Relaxed structures from a DFT study of interstitial Li at the Frank partial of interstitial type in Si (Fd-3m)

They can include metastable forms and reference structures, such as a clean host or a free molecule. Learned potentials proposed many of the starting structures, and made any amorphous part.

The defect in the dipole's cell (LiSi624, charge +1), relaxed in r2SCAN:
625
Lattice="20.0514 -20.3168 -0.0005 20.2121 20.3168 -0.0013 0 0 15.3992" pbc="T T T"
Si 25.359 -12.39 0.02
Si 18.649 -9.756 0.017
Si 14.115 -9.163 0.001
Si 20.898 -9.008 0.039
Si 14.132 -6.77 0.041
Si 25.549 6.789 0.035
Si 18.794 9.021 0.038
Si 25.572 9.182 0.001
Si 21.042 9.771 0.017
Si 14.334 12.402 0.02
Si 25.372 -10.047 0.058
Si 27.656 -9.517 0.102
Si 27.651 -7.135 0.118
Si 20.92 -6.657 0.078
Si 29.915 -6.555 0.131
Si 23.199 -5.97 0.099
Si 16.367 -5.898 0.066
Si 23.24 -3.594 0.139
Si 16.38 -3.517 0.117
Si 11.798 -2.81 0.119
Si 18.658 -2.738 0.127
Si 21.03 2.75 0.127
Si 27.89 2.821 0.117
Si 23.307 3.532 0.115
Si 16.449 3.606 0.139
Si 23.318 5.912 0.064
Si 16.491 5.982 0.099
Si 9.776 6.564 0.131
Si 18.769 6.671 0.078
Si 12.039 7.146 0.119
Si 12.035 9.528 0.102
Si 14.319 10.058 0.058
Si 29.933 -4.158 0.175
Si 25.527 -2.886 0.166
Si 18.707 -0.366 0.191
Si 20.982 0.378 0.191
Si 14.163 2.896 0.167
Si 9.759 4.167 0.176
Si 25.514 -0.464 0.277
Si 14.174 0.475 0.278
Si 11.914 -0.293 0.424
Si 27.774 0.303 0.423
Si 8.303 -1.338 1.473
Si 31.389 1.34 1.473
Si 6.016 -1.136 1.597
Si 33.677 1.144 1.595
Si 19.755 -19.15 1.749
Si 35.847 -1.947 1.737
Si 33.736 -1.118 1.654
Si 5.958 1.125 1.655
Si 3.848 1.956 1.738
Si 37.819 1.975 1.73
Si 22.092 18.348 1.731
Si 19.945 19.156 1.748
Si 17.573 -16.001 1.834
Si 6.385 -4.766 1.84
Si 8.503 -3.634 1.839
Si 31.184 3.638 1.823
Si 33.369 4.751 1.769
Si 22.131 16.007 1.834
Si 24.122 -16.061 1.869
Si 19.765 -15.203 1.854
Si 26.443 -13.25 1.944
Si 13.076 -13.212 1.864
Si 19.756 -12.872 1.896
Si 15.264 -12.231 1.891
Si 21.991 -12.143 1.919
Si 15.272 -9.872 1.922
Si 10.798 -9.566 1.879
Si 17.502 -9.017 1.946
Si 10.852 -7.187 1.885
Si 33.329 -4.731 1.897
Si 35.624 -4.247 1.868
Si 6.365 4.741 1.897
Si 28.809 7.224 1.86
Si 22.189 9.032 1.945
Si 28.874 9.602 1.886
Si 24.416 9.89 1.923
Si 17.703 12.155 1.919
Si 24.428 12.247 1.886
Si 19.937 12.883 1.897
Si 26.61 13.225 1.864
Si 13.249 13.26 1.944
Si 19.937 15.214 1.853
Si 28.739 -10.437 2.031
Si 22.01 -9.808 1.96
Si 24.285 -9.181 1.985
Si 30.998 -7.49 2.04
Si 24.305 -6.818 2.021
Si 17.516 -6.655 1.987
Si 26.585 -6.201 2.046
Si 12.976 -6.028 1.968
Si 19.779 -5.881 2.006
Si 12.965 -3.591 2.034
Si 19.809 -3.518 2.048
Si 15.226 -2.735 2.049
Si 24.458 2.747 2.048
Si 19.879 3.53 2.048
Si 26.717 3.61 2.026
Si 19.909 5.894 2.006
Si 26.699 6.048 1.965
Si 13.105 6.21 2.047
Si 22.17 6.67 1.986
Si 15.385 6.829 2.021
Si 8.694 7.5 2.041
Si 15.406 9.192 1.985
Si 17.681 9.82 1.961
Si 10.953 10.447 2.031
Si 26.619 -3.793 2.081
Si 28.899 -3.153 2.134
Si 22.097 -2.788 2.067
Si 22.12 -0.411 2.123
Si 17.568 0.423 2.123
Si 17.591 2.799 2.067
Si 10.792 3.159 2.135
Si 13.07 3.803 2.082
Si 15.302 -0.339 2.176
Si 24.386 0.351 2.174
Si 28.809 -0.715 2.419
Si 10.878 0.721 2.423
Si 8.829 -0.069 3.335
Si 30.859 0.072 3.334
Si 5.039 -1.927 3.544
Si 34.66 1.918 3.543
Si 32.537 -1.587 3.576
Si 2.884 -1.159 3.647
Si 36.82 1.164 3.646
Si 7.157 1.597 3.575
Si 20.765 -18.344 3.679
Si 36.848 -1.149 3.662
Si 2.851 1.154 3.663
Si 18.934 18.351 3.678
Si 20.839 -16.002 3.774
Si 23.054 -15.262 3.797
Si 16.489 -15.223 3.766
Si 16.436 -12.903 3.808
Si 23.08 -12.948 3.841
Si 18.649 -12.096 3.826
Si 11.952 -10.172 3.817
Si 9.703 -6.539 3.802
Si 5.182 -4.216 3.756
Si 9.727 -4.148 3.787
Si 32.246 -3.874 3.819
Si 7.447 3.882 3.819
Si 29.912 4.156 3.787
Si 34.546 4.206 3.755
Li 32.135 5.325 3.772
Si 29.913 6.597 3.801
Si 32.1 7.795 3.795
Si 27.73 10.253 3.815
Si 21.048 12.111 3.825
Si 27.78 12.617 3.794
Si 23.26 12.92 3.807
Si 16.613 12.959 3.841
Si 23.226 15.241 3.765
Si 16.644 15.273 3.796
Si 18.86 16.01 3.774
Si 25.359 -12.39 3.87
Si 25.372 -10.047 3.908
Si 18.649 -9.756 3.868
Si 14.129 -9.15 3.853
Si 20.898 -9.008 3.889
Si 14.134 -6.76 3.892
Si 20.92 -6.657 3.928
Si 23.199 -5.97 3.949
Si 16.37 -5.894 3.916
Si 23.318 5.912 3.916
Si 16.491 5.981 3.949
Si 18.769 6.671 3.928
Si 25.55 6.79 3.891
Si 18.794 9.021 3.888
Si 25.571 9.182 3.852
Si 21.042 9.771 3.867
Si 14.319 10.058 3.908
Si 14.334 12.402 3.87
Si 27.656 -9.517 3.952
Si 27.652 -7.135 3.968
Si 29.916 -6.555 3.981
Si 29.934 -4.157 4.025
Si 23.239 -3.595 3.989
Si 16.381 -3.515 3.967
Si 25.526 -2.888 4.016
Si 11.798 -2.81 3.969
Si 18.659 -2.737 3.977
Si 18.707 -0.365 4.041
Si 20.982 0.378 4.041
Si 21.03 2.75 3.977
Si 27.855 2.803 3.971
Si 14.163 2.896 4.017
Si 23.308 3.532 3.967
Si 16.449 3.605 3.989
Si 9.759 4.167 4.026
Si 9.776 6.564 3.981
Si 12.039 7.146 3.969
Si 12.035 9.528 3.952
Si 25.51 -0.466 4.127
Si 14.173 0.475 4.128
Si 11.913 -0.293 4.274
Si 27.774 0.289 4.276
Si 8.303 -1.339 5.322
Si 31.388 1.343 5.316
Si 6.016 -1.136 5.447
Si 33.676 1.145 5.449
Si 33.736 -1.118 5.507
Si 5.958 1.125 5.505
Si 19.755 -19.15 5.599
Si 35.847 -1.947 5.588
Si 3.848 1.956 5.588
Si 37.82 1.975 5.582
Si 22.092 18.348 5.581
Si 19.945 19.156 5.598
Si 24.122 -16.061 5.719
Si 17.573 -16.001 5.687
Si 19.765 -15.203 5.703
Si 13.075 -13.215 5.716
Si 19.756 -12.872 5.748
Si 15.263 -12.232 5.732
Si 10.852 -7.186 5.739
Si 6.385 -4.766 5.69
Si 33.329 -4.731 5.747
Si 35.624 -4.247 5.718
Si 8.503 -3.634 5.689
Si 31.187 3.636 5.699
Si 6.366 4.741 5.747
Si 28.873 9.602 5.742
Si 24.427 12.247 5.736
Si 19.937 12.883 5.746
Si 26.61 13.225 5.715
Si 19.937 15.214 5.703
Si 22.131 16.007 5.684
Si 26.443 -13.25 5.794
Si 21.991 -12.143 5.769
Si 15.272 -9.873 5.777
Si 22.01 -9.808 5.811
Si 10.797 -9.566 5.752
Si 24.285 -9.181 5.835
Si 17.502 -9.018 5.796
Si 17.516 -6.655 5.838
Si 12.976 -6.028 5.822
Si 33.371 4.747 5.763
Si 26.698 6.048 5.823
Si 22.17 6.67 5.838
Si 28.81 7.225 5.761
Si 22.189 9.032 5.795
Si 15.406 9.192 5.835
Si 17.681 9.82 5.81
Si 24.416 9.89 5.774
Si 17.703 12.155 5.768
Si 13.249 13.26 5.794
Si 28.738 -10.437 5.88
Si 30.998 -7.49 5.89
Si 24.305 -6.817 5.871
Si 26.585 -6.2 5.896
Si 19.779 -5.882 5.857
Si 26.62 -3.793 5.932
Si 12.965 -3.591 5.885
Si 19.81 -3.518 5.898
Si 22.098 -2.788 5.917
Si 15.226 -2.734 5.899
Si 24.458 2.746 5.9
Si 17.591 2.799 5.917
Si 19.879 3.53 5.899
Si 26.716 3.61 5.893
Si 13.07 3.803 5.932
Si 19.909 5.894 5.856
Si 13.105 6.21 5.897
Si 15.385 6.829 5.871
Si 8.694 7.5 5.891
Si 10.953 10.447 5.881
Si 28.899 -3.152 5.985
Si 22.12 -0.411 5.973
Si 15.302 -0.339 6.026
Si 17.568 0.423 5.973
Si 24.386 0.351 6.027
Si 10.792 3.159 5.985
Si 28.812 -0.714 6.277
Si 10.878 0.72 6.273
Si 8.829 -0.069 7.185
Si 30.861 0.081 7.185
Si 5.039 -1.927 7.394
Si 32.534 -1.585 7.425
Si 7.157 1.596 7.425
Si 34.662 1.918 7.399
Si 20.765 -18.344 7.529
Si 2.884 -1.159 7.497
Si 36.849 -1.15 7.512
Si 2.851 1.153 7.513
Si 36.82 1.162 7.497
Si 18.935 18.35 7.528
Si 20.838 -16.002 7.625
Si 23.054 -15.262 7.646
Si 16.495 -15.223 7.622
Si 5.182 -4.216 7.606
Si 9.726 -4.147 7.638
Si 29.959 4.17 7.643
Si 32.115 7.717 7.646
Si 27.78 12.618 7.646
Si 23.226 15.241 7.615
Si 16.644 15.272 7.646
Si 18.861 16.009 7.623
Si 16.429 -12.903 7.659
Si 23.08 -12.948 7.691
Si 25.359 -12.39 7.72
Si 18.644 -12.097 7.674
Si 11.956 -10.233 7.667
Si 18.649 -9.757 7.718
Si 14.115 -9.163 7.704
Si 20.898 -9.008 7.738
Si 14.132 -6.771 7.742
Si 9.703 -6.537 7.655
Si 32.245 -3.872 7.668
Si 7.448 3.882 7.669
Si 34.557 4.203 7.668
Si 29.982 6.558 7.656
Si 25.549 6.789 7.746
Si 18.794 9.021 7.738
Si 25.572 9.182 7.702
Si 21.041 9.771 7.717
Si 27.73 10.255 7.67
Si 21.048 12.111 7.675
Si 14.334 12.401 7.72
Si 23.26 12.92 7.657
Si 16.613 12.959 7.69
Si 25.372 -10.047 7.758
Si 27.656 -9.517 7.802
Si 27.651 -7.135 7.818
Si 20.92 -6.657 7.778
Si 29.915 -6.555 7.831
Si 23.199 -5.97 7.799
Si 16.367 -5.898 7.767
Si 23.241 -3.594 7.839
Si 16.38 -3.517 7.817
Si 11.798 -2.81 7.82
Si 18.658 -2.738 7.827
Si 21.03 2.75 7.828
Si 27.891 2.822 7.82
Si 23.307 3.532 7.818
Si 16.449 3.606 7.839
Si 23.318 5.912 7.767
Si 16.491 5.982 7.799
Si 9.776 6.564 7.831
Si 18.769 6.671 7.778
Si 12.039 7.146 7.819
Si 12.035 9.528 7.802
Si 14.319 10.058 7.758
Si 29.933 -4.158 7.876
Si 25.527 -2.886 7.866
Si 18.707 -0.366 7.891
Si 20.982 0.378 7.891
Si 14.163 2.896 7.867
Si 9.759 4.167 7.876
Si 25.515 -0.464 7.978
Si 14.173 0.475 7.978
Si 11.913 -0.293 8.124
Si 27.776 0.303 8.125
Si 8.303 -1.339 9.172
Si 31.389 1.349 9.172
Si 6.016 -1.136 9.297
Si 33.676 1.141 9.302
Si 19.754 -19.149 9.449
Si 35.847 -1.948 9.438
Si 33.736 -1.12 9.356
Si 5.958 1.125 9.355
Si 3.848 1.956 9.438
Si 37.82 1.977 9.433
Si 22.092 18.348 9.431
Si 19.945 19.156 9.449
Si 17.577 -15.998 9.543
Si 6.385 -4.766 9.54
Si 8.503 -3.634 9.54
Si 31.186 3.644 9.54
Si 22.131 16.007 9.534
Si 24.123 -16.061 9.568
Si 19.768 -15.202 9.556
Si 13.082 -13.207 9.567
Si 26.442 -13.25 9.644
Si 19.755 -12.871 9.596
Si 15.263 -12.23 9.588
Si 21.989 -12.142 9.618
Si 15.272 -9.873 9.625
Si 10.805 -9.576 9.59
Si 17.501 -9.017 9.646
Si 10.854 -7.196 9.586
Si 33.329 -4.731 9.596
Si 35.624 -4.248 9.568
Si 6.366 4.741 9.597
Si 33.3 4.784 9.554
Si 28.83 7.213 9.589
Si 22.189 9.031 9.645
Si 28.882 9.592 9.589
Si 24.416 9.89 9.625
Si 17.703 12.155 9.618
Si 24.427 12.247 9.586
Si 19.937 12.883 9.596
Si 26.61 13.225 9.566
Si 13.249 13.26 9.644
Si 19.937 15.214 9.553
Si 28.738 -10.437 9.73
Si 22.01 -9.807 9.66
Si 24.285 -9.181 9.685
Si 30.998 -7.49 9.74
Si 24.305 -6.817 9.721
Si 17.517 -6.655 9.687
Si 26.585 -6.2 9.746
Si 12.975 -6.031 9.67
Si 19.779 -5.881 9.706
Si 12.966 -3.594 9.734
Si 19.81 -3.517 9.748
Si 15.226 -2.736 9.749
Si 24.464 2.748 9.748
Si 19.879 3.53 9.749
Si 26.724 3.609 9.735
Si 19.909 5.894 9.707
Si 26.711 6.046 9.67
Si 13.105 6.21 9.747
Si 22.17 6.67 9.688
Si 15.384 6.829 9.721
Si 8.694 7.5 9.741
Si 15.406 9.192 9.685
Si 17.681 9.82 9.66
Si 10.953 10.447 9.731
Si 26.62 -3.792 9.782
Si 28.899 -3.15 9.835
Si 22.098 -2.787 9.767
Si 22.121 -0.411 9.823
Si 17.568 0.422 9.823
Si 17.591 2.799 9.767
Si 10.792 3.159 9.835
Si 13.07 3.803 9.782
Si 15.302 -0.34 9.876
Si 24.387 0.352 9.876
Si 28.811 -0.711 10.124
Si 10.878 0.72 10.123
Si 8.829 -0.068 11.035
Si 30.861 0.077 11.033
Si 5.039 -1.926 11.244
Si 34.659 1.936 11.243
Si 32.533 -1.59 11.274
Si 2.884 -1.159 11.346
Si 36.813 1.167 11.345
Si 7.157 1.597 11.275
Si 20.765 -18.343 11.378
Si 36.846 -1.146 11.361
Si 2.851 1.154 11.362
Si 18.933 18.352 11.378
Si 20.843 -16.002 11.474
Si 23.057 -15.261 11.496
Si 16.472 -15.227 11.466
Si 16.433 -12.906 11.508
Si 23.079 -12.948 11.54
Si 18.645 -12.097 11.525
Si 11.953 -10.232 11.516
Si 9.705 -6.543 11.502
Si 5.181 -4.215 11.455
Si 9.728 -4.152 11.486
Si 32.244 -3.875 11.518
Si 7.447 3.882 11.519
Si 29.96 4.166 11.486
Si 34.518 4.225 11.455
Si 29.984 6.556 11.5
Si 32.117 7.72 11.494
Si 27.734 10.25 11.515
Si 21.048 12.111 11.525
Si 27.782 12.614 11.494
Si 23.26 12.92 11.507
Si 16.613 12.958 11.54
Si 23.226 15.241 11.465
Si 16.644 15.272 11.496
Si 18.86 16.01 11.473
Si 25.358 -12.39 11.569
Si 25.372 -10.047 11.608
Si 18.649 -9.757 11.567
Si 14.114 -9.164 11.552
Si 20.897 -9.008 11.588
Si 14.132 -6.771 11.591
Si 20.92 -6.657 11.628
Si 23.199 -5.97 11.649
Si 16.366 -5.898 11.616
Si 23.321 5.912 11.615
Si 16.49 5.981 11.649
Si 18.768 6.671 11.628
Si 25.555 6.788 11.59
Si 18.793 9.021 11.588
Si 25.575 9.18 11.551
Si 21.041 9.771 11.567
Si 14.319 10.058 11.608
Si 14.334 12.402 11.57
Si 27.656 -9.518 11.652
Si 27.651 -7.135 11.668
Si 29.915 -6.555 11.68
Si 29.933 -4.158 11.725
Si 23.241 -3.594 11.689
Si 16.38 -3.518 11.666
Si 25.527 -2.885 11.716
Si 11.798 -2.812 11.669
Si 18.658 -2.738 11.677
Si 18.707 -0.365 11.741
Si 20.982 0.378 11.741
Si 21.032 2.75 11.677
Si 27.891 2.823 11.668
Si 14.163 2.896 11.716
Si 23.31 3.532 11.666
Si 16.448 3.605 11.689
Si 9.759 4.167 11.726
Si 9.776 6.564 11.681
Si 12.039 7.146 11.668
Si 12.035 9.528 11.652
Si 25.516 -0.463 11.827
Si 14.174 0.474 11.828
Si 11.914 -0.294 11.974
Si 27.775 0.305 11.973
Si 8.303 -1.339 13.021
Si 31.389 1.349 13.019
Si 6.016 -1.136 13.147
Si 33.675 1.141 13.14
Si 33.735 -1.12 13.202
Si 5.958 1.125 13.205
Si 19.754 -19.149 13.298
Si 35.846 -1.948 13.286
Si 3.848 1.956 13.288
Si 37.82 1.977 13.279
Si 22.092 18.348 13.28
Si 19.945 19.156 13.297
Si 24.123 -16.061 13.419
Si 17.576 -15.998 13.378
Si 19.768 -15.202 13.401
Si 13.081 -13.207 13.414
Si 19.755 -12.871 13.447
Si 15.263 -12.23 13.435
Si 10.805 -9.576 13.439
Si 10.854 -7.196 13.437
Si 6.385 -4.766 13.389
Si 33.329 -4.731 13.446
Si 35.624 -4.248 13.417
Si 8.503 -3.634 13.387
Si 31.187 3.644 13.385
Si 6.366 4.741 13.447
Si 33.3 4.785 13.375
Si 28.83 7.214 13.431
Si 28.882 9.593 13.438
Si 24.428 12.247 13.435
Si 19.937 12.883 13.446
Si 26.61 13.225 13.413
Si 19.937 15.214 13.402
Si 22.131 16.007 13.384
Si 26.442 -13.25 13.493
Si 21.989 -12.142 13.469
Si 15.272 -9.872 13.473
Si 22.01 -9.807 13.51
Si 24.285 -9.18 13.535
Si 17.501 -9.017 13.495
Si 17.517 -6.655 13.537
Si 12.975 -6.031 13.519
Si 26.711 6.046 13.518
Si 22.17 6.67 13.535
Si 22.189 9.032 13.494
Si 15.406 9.192 13.535
Si 17.681 9.82 13.51
Si 24.416 9.89 13.472
Si 17.703 12.155 13.468
Si 13.249 13.26 13.494
Si 28.738 -10.437 13.58
Si 30.998 -7.49 13.59
Si 24.305 -6.817 13.57
Si 26.585 -6.2 13.596
Si 19.779 -5.881 13.556
Si 26.62 -3.792 13.631
Si 12.966 -3.594 13.584
Si 19.81 -3.517 13.598
Si 22.098 -2.787 13.616
Si 15.226 -2.735 13.598
Si 24.463 2.748 13.598
Si 17.592 2.799 13.616
Si 19.879 3.53 13.597
Si 26.723 3.609 13.582
Si 13.07 3.803 13.632
Si 19.909 5.894 13.555
Si 13.105 6.21 13.596
Si 15.385 6.829 13.571
Si 8.694 7.5 13.591
Si 10.953 10.447 13.58
Si 28.899 -3.15 13.684
Si 22.121 -0.411 13.673
Si 15.302 -0.34 13.725
Si 17.568 0.423 13.673
Si 24.387 0.352 13.724
Si 10.792 3.159 13.685
Si 28.81 -0.711 13.972
Si 10.878 0.72 13.973
Si 8.829 -0.069 14.884
Si 30.861 0.078 14.88
Si 5.039 -1.927 15.094
Si 32.534 -1.587 15.124
Si 7.157 1.596 15.124
Si 34.661 1.916 15.087
Si 20.765 -18.344 15.227
Si 2.884 -1.159 15.196
Si 36.849 -1.15 15.21
Si 2.85 1.154 15.212
Si 36.819 1.162 15.193
Si 34.556 4.208 15.244
Si 18.935 18.35 15.227
Si 20.838 -16.002 15.323
Si 23.054 -15.262 15.346
Si 16.495 -15.223 15.31
Si 9.703 -6.537 15.349
Si 5.182 -4.216 15.305
Si 9.726 -4.147 15.335
Si 29.957 4.171 15.327
Si 29.981 6.558 15.344
Si 32.114 7.718 15.341
Si 27.78 12.618 15.342
Si 23.226 15.241 15.314
Si 16.644 15.272 15.346
Si 18.861 16.009 15.323
Si 16.429 -12.903 15.356
Si 23.08 -12.948 15.39
Si 18.644 -12.096 15.376
Si 11.955 -10.233 15.365
Si 32.245 -3.873 15.368
Si 7.448 3.882 15.369
Si 27.731 10.255 15.359
Si 21.048 12.112 15.374
Si 23.26 12.92 15.356
Si 16.613 12.959 15.39
